Ca6EuO(PO4)4 (R-3m)
functional: DFT-r2SCAN
VBM offset between the two spin channels: 3.22 eV
opposite-spin conduction band edge above the CBM: 0.14 eV

Y3Rh2Ag (P4/mmm)
functional: DFT-r2SCAN
formation enthalpy: -0.70 eV/atom

YAgAuZn (F-43m)
functional: DFT-r2SCAN
formation enthalpy: -0.45 eV/atom

Ca2Ni3RuSi4 (P-4m2)
functional: DFT-r2SCAN
spectral width of the hyperbolic regime: 0.00 eV
absorptive part ε_2 of the interband dielectric function averaged from 800 to 2500 nm: 36

YRh2GeSi (I4mm)
functional: DFT-r2SCAN
formation enthalpy: -1.08 eV/atom

Sc2MgRuC (P4/mmm)
functional: DFT-r2SCAN
formation enthalpy: -0.44 eV/atom

YTi(PO4)2 (C2)
functional: r²SCAN+U
on-site magnetic moment m_Ti: 0.70 μB

ZrRhGa4 (Cmcm)
functional: DFT-r2SCAN
mean Bader charge on zirconium atoms: 1.51 e
mean Bader charge on rhodium atoms: -1.19 e
mean Bader charge on gallium atoms: -0.08 e